{"compound": "indium nitride (InN)", "system": "+1% axial strain in the [0001] direction", "method": "PBEsol on HSE06 bands+SOC", "direction-averaged hole drift mobility at room temperature [cm²/Vs]": 56.48, "300 K mobility of holes in the loading direction [cm²/Vs]": 45.86, "300 K mobility of holes averaged over directions perpendicular to the stress [cm²/Vs]": 61.79, "expt.": "unstrained InN (wurtzite, P63mc): hole mobility 30 cm²/(V s) (300 K)"}